According to RPBE, Cu_Ru substitution at the Σ3 (111)[1-10] STGB in CsCl-type RuAl (1.62 solute atoms per nm²) (remark: not checked against measurements; the solute's site lies off the boundary plane) has a segregation energy at the most favourable site relative to the corresponding bulk RuAl site, negative if bound of 0.11 eV.